Calculated properties

Crystal; Case; Method; Remark; Harmonic wavenumber [cm^-1]
hydroxylated (101) face of α-cristobalite SiO2 with 4.9 OH nm⁻² present as single silanols; "band of the Si-O stretch of OH bonded to Si (mixed with the bend of OH bonded to Si; motion of the slab's own bonds; the lower in wavenumber of 2 such; one mode per cell) at the reacting site after the step O-H* + Hf(MeCp)2Me(OMe) → O-Hf(MeCp)Me(OMe)* + MeCpH, in-plane cell area of 1.6 nm²"; DFT-PBEsol; "such values missed their lab check in r2SCAN+rVV10; the product may have lower forms"; 890